DFT results

Task: estimate the a mean-field microkinetic model on r2SCAN+rVV10//rev-vdW-DF2 (worse than guessing on published processes) result for thermal ALD of CoSi on Co/Si-terminated CoSi(100) from Co(acac)3, then Si3H8 (doses: 10 Pa for 2 s then 100 Pa for 10 s, with 5 s purges, acac: acetylacetonate) (remark: this model missed its lab check; the model has no sink for the precursor's carbon, so any that stays limits growth; the slab's lower magnetic state isn't used; no growth of CoSi, with solid SiO2 favoured; that may be false, as this functional puts deposition too far uphill).
Answer: net Co growth per cycle (100 °C) 0.00 atoms/nm², net Si growth per cycle (100 °C) 0.00 atoms/nm², net Co growth per cycle (200 °C) 0.00 atoms/nm², net Si growth per cycle (200 °C) 0.00 atoms/nm², net Co growth per cycle (300 °C) 0.00 atoms/nm² and net Si growth per cycle (300 °C) 0.00 atoms/nm²